DFT results

| formula | space group | method | DOS(E_F) [per eV per atom] |
|---|---|---|---|
| Mo2Mn3Fe | P63/mmc | r²SCAN | 0.75 |
| tetragonal Mn3Ba2Sb2O2 | No. 139 | r²SCAN | 0.16 |